Formula; Symmetry; System; Theory; CBM effective mass [m₀]
InGa5Se4S2; Cm; sheet, 1 layer; LDA; 0.17